Within scalar-relativistic MP2, an isolated pair of neutral O and Ir atoms (lowest electronic state found, head-on collision, by centre-of-mass energy) (remark: not checked against measurements) is found to have a distance of closest approach at 300 eV of 0.683 Å, a distance of closest approach at 1000 eV of 0.4859 Å and a distance of closest approach at 3000 eV of 0.3297 Å.
Within r²SCAN+rVV10, a 4-atom Pt cluster on bare wurtzite ZnO(10-10) (lowest form found, unreacted with the surface) (remark: this method missed its lab check; rests on an intact structure that is metastable against reacting with the surface) is found to have an E$_b$ = [n E$_{adatom}$/slab − E$_{cluster}$/slab − (n − 1) E$_{slab}$]/n of 1.24 eV, a ΔE for detaching one adatom to infinite separation on the surface of 1.73 eV, a per-atom energy with the bulk metal as zero of 1.78 eV, a cluster binding energy per atom with respect to atoms in vacuum (> 0 if bound) of 4.33 eV and a fragmentation energy into adsorbed clusters of 2 and 2 atoms of 2.49 eV.